{"compound": "Bi2Sb2SeS3Te2", "system": "sheet", "method": "DFT (PBE)", "remark": "doubtful: it includes the strain energy of another functional's geometry", "E_mix (reference: BiSbSe2Te and BiSbS2Te sheets of the same type) [meV atom⁻¹]": -0.943}